Computed values

crystal; space group; system; method; remark; result
m-HfO2; -; pair made of Ba on the Hf site and the Cu interstitial, charge +1, spin 1, about C1 symmetry, nucleus: O with 1 Cu at 1.93 Å and 3 Hf at 2.12 to 2.19 Å, 1.93 Å from the atom with the most spin; HSE; -; "¹⁷O A-tensor eigenvalue of smallest magnitude -8.50 MHz; ¹⁷O A-tensor eigenvalue of intermediate magnitude -8.55 MHz; largest-magnitude principal value of the ¹⁷O hyperfine tensor -35.2 MHz; A_iso^core(¹⁷O) 7.12 MHz"
anatase (O2Ti); -; pair made of N on the O site and N on the O site, charge +1, spin 1/2, about Cs symmetry, nucleus: Ti with 4 O at 1.88 to 1.93 Å and 2 N at 1.93 to 2.09 Å, 2.09 Å from the atom with the most spin; HSE; "hardly checked against measurements for such a metal; this charge is never the stable one; the orbital term is left out, and may be large"; axial component of the ⁴⁷Ti hyperfine tensor, (A∥ − a_iso)/2 0.85 MHz
bare C54-TiSi2(001); -; "C atom (bonded to 3 H and N; one of 8 alike) of intact adsorbed Zr(NMe2)4, coverage 0.64 per nm²"; RPBE ΔSCF on r²SCAN+rVV10 geometries; "its lab check passed, but had no case like this; the thin slab distorts; the surface is metastable, as it has a lower form; a bond of the surface opens"; C 1s binding energy (referenced to the Fermi level, calibrated to one measured line) 285.85 eV
Zr on W's site in amorphous Ru46W28N26; -; mean over sites; RPBE on r²SCAN geometries; "not checked against measurements; a learned potential made the glass; only 2 sites gave a value"; substitution energy with bulk Zr and bulk W as reference states -1.76 eV
gaseous NbCl5(py); -; name: pentachloro(pyridine)niobium; PBE0-D3(BJ)//ωB97X-D3(BJ); not checked against measurements; "IP_vert 9.79 eV; adiabatic ionisation energy 9.23 eV; EA_vert 2.44 eV; adiabatic electron affinity (EA_a) 2.79 eV; vertical detachment energy (VDE) of the anion 3.01 eV"
cubic O3Y2; No. 206; diffusion of interstitial Pd, path: the lowest for long-range travel, charge 0; r²SCAN; not checked against measurements; migration energy 0.41 eV
wurtzite BeO; -; Pt on the Be site; r²SCAN; -; "QTAIM charge of the Pt atom with the defect in the +3 charge state 1.68 e; QTAIM charge of the Pt atom with the defect in the +1 charge state 1.16 e; QTAIM charge of the Pt atom with the defect in the -1 charge state 0.34 e; QTAIM charge of the Pt atom with the defect in the -2 charge state -0.33 e; QTAIM charge of the Pt atom with the defect in the -4 charge state -1.62 e"
aqueous conversion of [Y(C6H5O2)(H2O)6]²⁺ (dodecahedral, singlet, ligand bound by 1 phenolic O and 1 phenolic OH, protonated at coordinated phenolic O) to [Y(C6H5O2)(H2O)7]²⁺ (square antiprismatic, singlet, ligand bound by 1 phenolic O, protonated at phenolic O); -; "balanced by liquid water; ligand, in any protonation state: catecholate"; r²SCAN-D4/SMD//B3LYP-D4 with no outer waters; not checked against measurements; standard Gibbs free energy change at 25 °C 8.5 kJ/mol
α-cristobalite SiO2(101) with 4.9 × 10¹⁴ NH2 cm⁻²; -; etch step (*O)3Si(NH2) + HCl(g) → (*O)2SiCl(NH2) + *OH (HCl breaking the Si-O back bond), 1.63 nm² surface cell; HSE06-D3(BJ)//r²SCAN+rVV10; "r2SCAN+rVV10 missed its lab check on barriers; a higher saddle may lie on the way; a proton is already shared or passed in the adsorbed state; the surface is metastable, as it has a lower form"; activation energy from the adsorbed state 1.88 eV
amorphous Ga-Zn-O with Ga:Zn = 1:1; -; "Ga atom (bonded to 4 O; to 5 O without the defect; 2.56 Å from the defect) at an O vacancy (charge +2; the missing O was bonded to 2 Ga and 2 Zn; nearest metals Ga at 2.2 Å, Zn at 2.4 Å, Zn at 2.5 Å, Ga at 2.6 Å and Ga at 3.2 Å)"; LAK on r²SCAN geometries; "such values missed their lab check; a learned potential made the glass"; nuclear quadrupole coupling constant C_Q of ⁷¹Ga 15.6 MHz
WOCl4(ads) → WCl4(ads) + O(ads) on WSi2(112) (tetragonal, Si termination, H precoverage 7.2 nm⁻²); -; surface cell area 1.24 nm²; harmonic transition-state theory on optB88-vdW//rev-vdW-DF2; "the same calculation in rev-vdW-DF2 missed its lab check on clean surfaces' barriers; the layer rearranges into a higher form than its reference, and a lower one may exist; any barrier to entering the layer is left out; DFT didn't follow the whole path; may be too fast, as any rise to the separated fragments isn't counted"; base-10 logarithm of the reaction probability per incident gas molecule at 300 °C, if not blocked by the layer -2.8
reaction SiCH3* + H* → CH4* + Si* on Si/Ti-terminated Ti5Si3(0001); -; -; r²SCAN+rVV10//rev-vdW-DF2; "the same calculation in rev-vdW-DF2 missed its lab check; run without spin, with rev-vdW-DF2's change with spin added; the program warned about an electronic state; a stray imaginary mode, so a lower structure may lie near; a lower path, on which other bonds change too, may exist; a much lower path may exist"; activation barrier from reactants adsorbed at infinite separation 4.12 eV
La2O3(0001) (hexagonal phase, clean surface); -; F atom (bonded to 3 La of the surface) of reacted ClF3 (split into ClF (on La) and 2 × F (on La)), surface coverage 0.83 nm⁻²; r²SCAN ΔSCF on r²SCAN+rVV10 geometries; "its lab check passed, but had no case like this; other products may be lower; a little less sure, as it converged slowly"; F 1s core-level binding energy (CLBE, from the surface's pre-adsorption vacuum level, aligned to one measured peak) 688.11 eV
the reaction CH3CCH* → CH3CC* + H* on W(110); -; -; RPBE//rev-vdW-DF2; not checked against measurements; ΔE of reaction with adsorbates at infinite separation -0.02 eV
inward diffusion of S at the Si-terminated hexagonal MoSi2(10-11) surface; -; 1.4 S atoms/nm², from its most stable site on the surface to that up to 2.15 Å deep; rev-vdW-DF2 + harmonic transition-state theory; "not checked against measurements; the saddle leads to a state with a displaced host atom"; "log₁₀ rate constant (s⁻¹) at 200 °C -42.6; log₁₀ rate constant (s⁻¹) at 300 °C -32.9; log₁₀ rate constant (s⁻¹) at 400 °C -26.2"
Y/P co-doped orthorhombic Pbcn HfO2 with 3.12% Y and 3.12% P on the cation sites; -; unstressed, disorder represented by a single Hf30YPO64 quasirandom cell; GGA-PBEsol; not checked against measurements; "smallest pseudocubic lattice constant 4.911 Å; intermediate axis length of the pseudocubic unit cell 5.168 Å; longest cell edge in the pseudocubic setting 5.723 Å"
a Si vacancy with added 3 H near the interface of Si4O5N2 on Si(001); -; 3.4 Å into the Si from interface 1; HSE; "one site in one model; this method missed its lab check"; "thermodynamic transition level ε(+1/0) relative to the Si valence band maximum 0.11 eV; thermodynamic transition level ε(0/-1) relative to the Si valence band maximum 0.92 eV"
second transition state of NH3-aided water attack on the SiGe model cluster GeH(SiH3)2-SiH3 in aqueous solution (Ge–Si cleavage pathway); -; "3 further explicit waters, etchant at 1 mol/L, direct path with no adduct; at this point: H transfer"; B3LYP-D4/C-PCM; -; "interatomic distance r(Ge-Si) for the bond to the departing group 4.101 Å; magnitude of the imaginary frequency ν‡ 1158 cm^-1"
In-Ga-Zn oxide (amorphous, 4:1:1 metal atomic ratio); -; O atom (of those within 4 Å) whose 1s level changes most at an O vacancy holding two H (charge 0); r²SCAN ΔSCF; "not checked against measurements; a learned potential made the glass; some sites include a lasting rearrangement of the glass"; "ΔEB(O 1s) relative to the O average in the defect-free film (mean of 7 sites) 0.15 eV; O 1s BE shift vs. the defect-free film's O mean (lowest of 7 sites) -0.20 eV; O 1s BE shift vs. the defect-free film's O mean (highest of 7 sites) 0.76 eV; intersite spread in the chemical shift of the O 1s photoelectron binding energy (1σ, 7 sites) 0.32 eV"
β-ZrF4(-111); -; ligand transfer F* + Hhfac → hfac* + HF, which hands hfac to a top Zr atom (originally bonded to 6 F), 1.80 nm² cell; ωB97M-V//r²SCAN+rVV10; not checked against measurements; "pre-reaction adsorption energy, negative for a bound state -1.06 eV; ΔE_rxn (separated reactants → separated products) -0.18 eV; final-state energy before desorption, relative to the separated reactants -0.31 eV; energy change on desorption of the gaseous product 0.12 eV"
thermal ALD of CuAl2 on Al/Cu-terminated θ-CuAl2(101) from [CuI]3, then Al(C2H5)3; -; doses: 10 Pa for 2 s then 100 Pa for 10 s, with 5 s purges; a mean-field microkinetic model on r²SCAN+rVV10//rev-vdW-DF2 (worse than guessing on published processes); "this model missed its lab check; growth may be false or begin too cold, as the functionals may put it too far downhill; growth from the precursor alone may be false; saturation is unsure, as dense layers rebuild the surface; unlimited, CVD-like growth from an endless supply of gas, off the film's composition, with solid C favoured"; "net growth per cycle of aluminum at a deposition temperature of 400 °C 15000 atoms/nm²; net growth per cycle of copper at a deposition temperature of 400 °C 240000 atoms/nm²"
TaBr5* → TaBr4* + Br* elementary reaction on Si-terminated TaSi2 ((10-12) facet) with an Br precoverage of 6.5 per nm²; -; surface cell area 1.53 nm²; optB88-vdW//rev-vdW-DF2; "the same calculation in rev-vdW-DF2 missed its lab check on clean surfaces' barriers; only an estimate, as no saddle converged"; "activation energy (Ea) relative to the adsorbed reactant state 1.46 eV; ETS relative to the gas-phase reactant 0.78 eV"
Ru(CH3)Cl3* → RuCl3* + CH3* on Al/Ru-terminated RuAl(110); -; -; optB88-vdW//rev-vdW-DF2; the same calculation in rev-vdW-DF2 missed its lab check; activation energy (Ea) relative to the adsorbed reactant state 0.70 eV
In-Ga-Zn oxide (amorphous, 1:2:1 metal atomic ratio); -; In atom (bonded to 6 O at 2.11 to 2.22 Å), quenched, defect-free, sample ID 8; LAK on r²SCAN geometries; "such values missed their lab check, which had only other elements; a learned potential made the glass"; ¹¹⁵In NQCC (C_Q) -87 MHz